Computed values

* gaseous GeMe3(NEt2), name: (diethylamino)trimethylgermane: G0W0@ωB97X-D3(BJ)//ωB97X-D3(BJ) binding energy of occupied level 1 (counted from the highest, with levels of like energy grouped) 7.9 eV, binding energy of occupied level 2 (counted from the highest, with levels of like energy grouped) 10.6 eV, binding energy of occupied level 3 (counted from the highest, with levels of like energy grouped) 10.9 eV, binding energy of occupied level 4 (counted from the highest, with levels of like energy grouped) 12.1 eV, binding energy of occupied level 5 (counted from the highest, with levels of like energy grouped) 12.6 eV, binding energy of occupied level 6 (counted from the highest, with levels of like energy grouped) 12.9 eV